First-principles data

At the r2SCAN+U level, monoclinic ZrPdCoO$_6$ (space group Pc, no. 7) (remark: the magnetic order is undecided) shows a largest atomic moment of 0.42 μB, a magnetisation of 0.13 T, a size of the spin polarisation at Fermi level of 98 % and a lead of parallel spins over the best other order of 0.0 meV per magnetic atom.
According to r2SCAN+rVV10, monoclinic Ru$_2$TiO$_7$ (space group P2$_1$/c, no. 14) has a largest atomic moment of 1.02 μB and a magnetisation of 0.00 T.
At the r2SCAN+U level, monoclinic RhScNiO$_5$ (space group P2$_1$/c, no. 14) shows a largest atomic moment of 1.45 μB, a magnetisation of 0.10 T and a size of the spin polarisation at Fermi level of 53 %.
According to r2SCAN, triclinic ZnYbTlCl$_7$ (space group P$\bar{1}$, no. 2) has a largest atomic moment of 0.86 μB, a magnetisation of 0.00 T and a lead of parallel spins over the best other order of -2 meV per magnetic atom.
According to r2SCAN+U, triclinic NbTiMn$_2$La$_3$CaO$_{12}$ (space group P1, no. 1) has a largest atomic moment of 4.20 μB.
According to r2SCAN+rVV10, tetragonal Cr$_6$HfTe (space group P4/mmm, no. 123) has a largest atomic moment of 2.84 μB, a magnetisation of 0.57 T and a size of the spin polarisation at Fermi level of 2 %.
At the r2SCAN+rVV10 level, rhombohedral Ru$_4$CrSc$_3$Hg$_6$Ba$_2$O$_{24}$ (space group R$\bar{3}$, no. 148) shows a largest atomic moment of 2.35 μB, a magnetisation of 0.07 T and a lead of parallel spins over the best other order of -89 meV per magnetic atom.
According to r2SCAN+U+rVV10, tetragonal TaOsMg$_2$K$_4$O$_6$F$_6$ (space group I4/mmm, no. 139) has a largest atomic moment of 1.28 μB, a magnetisation of 0.00 T and a lead of parallel spins over the best other order of -112 meV per magnetic atom.
At the r2SCAN level, orthorhombic Ga$_6$Mn$_2$P (space group P2$_1$2$_1$2, no. 18) shows a largest atomic moment of 2.69 μB, a magnetisation of 0.00 T and a size of the spin polarisation at Fermi level of 0.00 %.
According to r2SCAN+U, Mn2SiTeF6 (space group C2) has a largest atomic moment of 4.09 μB, a magnetisation of 0.00 T and a lead of parallel spins over the best other order of -10.4 meV per magnetic atom.
At the r2SCAN+U level, MnInO2(BO3) (space group P21/c) (remark: the magnetic order is undecided) shows a largest atomic moment of 2.67 μB, a magnetisation of 0.44 T and a lead of parallel spins over the best other order of 0.0 meV per magnetic atom.
According to r2SCAN+rVV10, NiSi2Se5F (space group P-1) (remark: the magnetic order is undecided) has a largest atomic moment of 0.89 μB, a magnetisation of 0.06 T, a size of the spin polarisation at Fermi level of 93 % and a lead of parallel spins over the best other order of 0.0 meV per magnetic atom.